DFT results

a CuInP2S6-type monolayer of CuInP2Se6, at +4% biaxial strain, relaxed from a polar start, dipole pointing up; r²SCAN+rVV10 (remark: not checked against measurements); shortest In-Se distance (In with 6 neighbors) 2.74 Å; longest In-Se distance (In with 6 neighbors) 2.93 Å; Cu-Se distance (Cu with 3 neighbors) 2.38 Å